First-principles data

crystal	space group	system	functional	surface energy [J/m2]
BaSn(AsO₄)₂	C2/m, #12	(001) slab	DFT-r2SCAN	0.71
Ag₂MgSnS₄	Pc, #7	(032) slab	r2SCAN+rVV10	0.55
Nb₅InC₂	Immm, #71	(015) slab	DFT-r2SCAN	2.28
SrLuCuS3	Cmcm	(130) surface	DFT-r2SCAN	0.58